the reaction AlH3(N(CH3)3)* → AlH2(N(CH3)3)* + H* on Mo(110) by optB88-vdW//rev-vdW-DF2 (remark: this method puts whole depositions too far uphill) → reaction energy at infinite separation of the adsorbed species -0.10 eV
dimerized Si(100) (2×1) with a monolayer of Cl, one on each dimer atom, C atom (in C2H4O; bonded to H, O and C, and to Si of the surface) of reacted MeCHO (inserted into a surface Si-Si bond), surface concentration Γ = 0.85 nm⁻² by HSE06 ΔSCF on r2SCAN+rVV10 geometries (remark: not checked against measurements; other products may be lower) → core-level C 1s binding-energy shift (relative to C bonded to H, O and C in gaseous MeCHO) -3.13 eV
intermediate in the aqueous oxidation of the Si-H bond of Si(GeH3)(SiH3)(OH)-H (a cluster model of SiGe) by H2O2, 3 further explicit waters, etchant at 1 mol/L, multistep oxidation; at this point: adduct by ωB97M-V/SMD//B3LYP-D4 → Wiberg bond index of the Si–H bond to the leaving group 0.77, IAO partial charge of the central Si 0.80 e, intrinsic atomic orbital (IAO) charge of the departing hydrogen -0.27 e
tetragonal (P42/nmc) ZrO2 with Lu on 6.25% of the cation sites and compensating vacancies on 1.56% of the O sites, clamped to the polar phase's (001) plane at -2% biaxial strain, in its own lowest orientation, one quasi-random Zr30Lu2O63 cell by r2SCAN+rVV10 (remark: not checked against measurements) → smallest pseudocubic lattice constant 4.970 Å, intermediate edge length of the pseudocubic cell 5.131 Å, largest pseudocubic lattice parameter 5.169 Å
initial complex formed between SnCl2 and CH3OH in the gas phase before protolytic cleavage to Sn(CH3O)Cl and HCl, spin singlet by ωB97X-D3(BJ) → ΔS(298 K, 1 bar) relative to separated reactants -144.3 J/(mol K), sum of Hirshfeld charges on the atoms of the first reactant -0.19 e
gaseous HfClBr, name: bromochlorohafnium by ωB97M-V//ωB97X-D3(BJ) (remark: spin-contaminated) → spin multiplicity of the lowest electronic state 1
elementary step WO2Cl2(ads) + Si(ads) → WO2Cl(ads) + SiCl(ads) on tetragonal WSi2(112) with Si termination by r2SCAN+rVV10//rev-vdW-DF2 (remark: the same calculation in rev-vdW-DF2 missed its lab check; the surface itself rearranges) → E_TS − E_IS, with the reactants adsorbed separately as the initial state 0.77 eV
beta-gallium(III) oxide, sulfur dopant on an oxygen site, O_3c site (2 oct. Ga nearest neighbors), charge-neutral by r²SCAN → S self-force constant along the softest principal axis 10.4 eV/Å², on-site IFC of S (intermediate axis) 13.8 eV/Å², largest eigenvalue of the on-site force-constant matrix of S 23.5 eV/Å²
BSG (Si30B8O72, B:Si = 4:15), reaction B-O + HF → B-F + H-O of one molecule with one B-O bond, at one 1.37 Å bond picked for a low transition state, with the attacked B bonded to 3 O, and the leaving O to 1 B and 1 Si at an angle of 125° to the bond, at the transition state by r2SCAN+rVV10 (remark: the glass is a bond-switching model; the attacked bond doesn't fully break) → imaginary-mode wavenumber with the rest of the host held rigid 908 1/cm, r(B_attacked–O_leaving) 1.52 Å, d(B–F) between the attacked atom and the F from the molecule 1.66 Å, r(F_mol···H_transferred) 1.15 Å, d(O_leaving–H_transferred) 1.23 Å
clean GaN(0001) with N adatoms, strained by +1.5% in its plane, reaction 2 N (adatoms) → N2(g) (desorption of a group V dimer) at two adatoms in neighbouring hollows (bare N and bare N), not counting the cost of moving one adatom there from the 2×2 pattern, 1.08 nm² cell by transition-state theory on RPBE//r2SCAN+rVV10 (remark: not checked against measurements; a spin crossing wasn't calculated; its electronic state is in doubt) → log₁₀ of the first-order rate constant for barrier crossing at 700 °C, in s⁻¹ 1.0, log₁₀ of the first-order rate constant for barrier crossing at 900 °C, in s⁻¹ 3.2, log₁₀ of the first-order rate constant for barrier crossing at 1100 °C, in s⁻¹ 4.7
glassy In2O3, O atom (bonded to 4 In; 3.13 Å from the defect) at an O vacancy holding two H (charge +2; as one H on metal and a hydroxyl; the missing O was bonded to 4 In; nearest metals In at 1.9 Å, In at 2.2 Å, In at 2.3 Å, In at 2.5 Å and In at 3.7 Å) by HSE06 on r2SCAN geometries (remark: such values missed their lab check; a learned potential made the glass) → oxygen-17 quadrupolar coupling C_Q -2.20 MHz
amorphous Si36N22C28H54 (SiCN:H, [H] = 39 at.%), reaction Si-C + CH3OH → Si-OCH3 + H-C of one molecule with one Si-C bond, unreacted molecule beside one 1.96 Å bond chosen for a low-energy saddle point, where the attacked Si has 1 N and 3 C neighbours and the leaving C has 1 H and 3 Si, its other bonds lying at 102°, 111° and 121° to this one by r2SCAN+rVV10 (remark: the glass is a bond-switching model) → r(Si_attacked–C_leaving) 1.96 Å, d(Si–O) between the attacked atom and the O from the molecule 3.39 Å, r(O_mol···H_transferred) 0.97 Å, d(C_leaving–H_transferred) 3.83 Å
Re3P4 in C2/m, r2SCAN structure, axes b < c < a by r2SCAN + spin-orbit coupling → average Fermi velocity 4.26 ×10⁵ m/s
bare W(110), reaction MoF6 → MoF5* + F* at a full inhibitor layer of 3-hexyne (bound by hexyne → C6H9* + ½ H2; 3.4 per nm²), 1.48 nm² cell by rev-vdW-DF2//r2SCAN+rVV10 (remark: not checked against measurements; from a constrained structure, not a true saddle; its electronic state is in doubt; the adsorbed precursor is ionized, so this holds only at about one per cell) → barrier height measured from the adsorbed state 0.71 eV
amorphous InGaZnO4 (cooled at 270 K/ps), In atom (bonded to 5 O; 2.70 Å from the defect) at interstitial H (charge +1; as a hydroxyl; nearest metals Zn at 2.6 Å, Ga at 2.7 Å, In at 2.7 Å, Zn at 2.7 Å and Zn at 2.8 Å) by r²SCAN (remark: such values missed their lab check, which had only other elements; a learned potential made the glass) → ¹¹⁵In quadrupolar coupling constant C_Q -316 MHz, asymmetry parameter η of the electric field gradient tensor 0.12
amorphous Si2N2O with 1.7 NH2, 3.4 OH and 3.4 NH per nm², reaction N-H* + Ru(tmm)(CO)3 → N-Ru(CO)3(tmm·H)* (Ru(tmm)(CO)3 = tricarbonyl(trimethylenemethane)ruthenium), 1.18 nm² cell, gas at 10 Pa by transition-state theory on optB88-vdW//r2SCAN+rVV10 (remark: r2SCAN+rVV10 missed its lab check on sticking probabilities; a lower path may exist; its edge-sharing tetrahedra may be unusually reactive; one patch of a glass that a learned potential made; the product can fall back, so it assumes a further step that takes 1 s; the slab has a lower form; with estimated vibrations) → log10 of the net rate per site in s⁻¹ at 150 °C, ignoring competing reactions -15.5, log10 of the net rate per site in s⁻¹ at 250 °C, ignoring competing reactions -15.3, log10 of the net rate per site in s⁻¹ at 350 °C, ignoring competing reactions -15.0, log10 of the net rate per site in s⁻¹ at 450 °C, ignoring competing reactions -14.9
hydroxylated monoclinic HfO2(-111) with 2.3 terminal and 2.3 bridging OH/nm², reaction O-H* + (O)2Hf(C5H5)(NMe2)* → (O)3Hf(C5H5)* + HNMe2 (later ligand exchange; following O-H* + HfCp(NMe2)3 → O-Hf(C5H5)(NMe2)2* + HNMe2 and then O-H* + O-Hf(C5H5)(NMe2)2* → (O)2Hf(C5H5)(NMe2)* + HNMe2; the grafted Hf is bonded to three O of the surface), in-plane supercell area 1.31 nm² by RPBE//r2SCAN+rVV10 (remark: r2SCAN+rVV10 missed its lab check on barriers) → ΔE‡ 1.42 eV, activation energy of the reverse reaction starting from the adsorbed products 1.63 eV, overall energy barrier including desorption (largest rise from any state to a later one) 1.42 eV
alpha-quartz silica in P3_221, scandium dopant on a silicon site, chemical potentials referenced to the elemental phases by r2SCAN with HSE06 band edges (remark: not converged with the cell's size; not checked against measurements) → defect formation energy at mid-gap 0.40 eV, most stable charge state with the Fermi level at midgap -1 e
Ti vacancy in a stack of monoclinic HfO2(001) between Ti3AlC(001) electrodes, 4.1 Å inside the electrode from interface 1, at a site bonded to 4 Al + 2 C, 7.5×10¹³ per cm² by LAK (remark: one site in one model; only its sign was checked against measurements) → ΔSBH for electrons (positive = increase in effective work function) 0.01 eV
gas-phase dissociative ionization e⁻ + Rh(EtCp) → Rh⁺ + EtCp + 2 e⁻ by ωB97M-V//ωB97X-D3(BJ) (remark: not checked against measurements; an atom's spin-orbit lowering may be too small) → 0 K thermochemical threshold energy 10.33 eV
amorphous Al2O3 with 7.2 OH per nm², reaction Mo(CO)6 → Mo(CO)5* + CO at a full inhibitor layer of butyl(dimethylamino)dimethylsilane (bound by SiMe2(nBu)(NMe2) + H* → SiC6H15* + C2H7N; 2.7 per nm²), 1.11 nm² cell by HSE06-D3(BJ)//r2SCAN+rVV10 (remark: not checked against measurements; from a constrained structure, not a true saddle; one patch of a glass that a learned potential made; the slab has a lower form) → apparent activation energy relative to the separated reactants 5.59 eV, barrier height measured from the adsorbed state 6.08 eV
the reaction Rh(CH2CHCHCH2)* → Rh(CH2CHCCH2)* + H* on Rh(111) by r2SCAN+rVV10//rev-vdW-DF2 (remark: the same calculation in rev-vdW-DF2 missed its lab check; the slab's lower magnetic state isn't used) → activation barrier relative to the adsorbed reactant 0.58 eV
aluminum in Fm-3m, unsupported 1.15-nm-thick nanosheet with (111) faces, made, 5 monolayers by r²SCAN → optimized spacing between layers 1 and 2, counted from the top surface 2.341 Å, optimized spacing between layers 2 and 3, counted from the top surface 2.321 Å, optimized spacing between layers 3 and 4, counted from the top surface 2.321 Å
SiO2 on Si(001) (model 2), Si atom (bonded to 4 Si at 2.35 to 2.51 Å; 4.2 Å from the defect's centre; 6.7 Å into the Si from the interface) at interstitial H (charge -1; 9.1 Å into the Si from the interface) in a stack by HSE06 ΔSCF (remark: atoms' shifts narrowly missed their lab check; one small model of the interface; the frozen core made Si's shifts 12% too large in test molecules) → ΔBE(Si 2p) vs. the interior mean of defect-free Si -0.81 eV